Formula & Symmetry & System & Theory & Result \\
\hline
tin(II) oxide & Pmn2$_1$, #31 & -2% (010) biaxial strain & r2SCAN+rVV10 & softest optical mode frequency at q = 0 (negative if unstable) 103.0 cm⁻¹ \\
WPCl & P$\bar{6}$m2, #187 & 2 GPa & LDA (VWN) & theoretical band-gap energy 0.00 eV \\